When trigonal Ca3PSb (space group P3m1) (pressurized to 2 GPa) is calculated with MACE-MPA-0 (machine-learned potential), the V/N is 28.8 Å³/atom.

When trigonal ZrTiS3Se (space group P3m1) is calculated with vdW-DF-C09, the V/N is 20.5 Å³/atom.